Computed values

Crystal, Space group, Functional, Result
MgAg4Au, #12, DFT-r2SCAN, nearest neighbours (Ag–Ag) 2.86 Å; nearest neighbours (Mg–Au) 2.88 Å
Ag15InGa4, #123, DFT-r2SCAN, mean Bader charge (Ag) -0.10 e; mean Bader charge (In) 0.44 e; mean Bader charge (Ga) 0.25 e
Ba8In2Si, #12, DFT-r2SCAN, bulk modulus 16 GPa
Sr3Si8P14, #14, DFT-HSE06, calculated band gap 1.6 eV